Calculated properties

Rh in place of one Mo atom 1.5 Å below the Si-terminated Mo3Si(110) surface / rev-vdW-DF2 / height of Rh relative to the top atomic plane of the clean surface: -1.61 angstrom / off-site relaxation distance of rhodium: 0.08 angstrom / shortest Rh–Mo distance: 2.49 angstrom / shortest Rh–Si distance: 2.66 angstrom / Rh Bader charge: -0.70 e / maximum host-atom displacement: 0.06 angstrom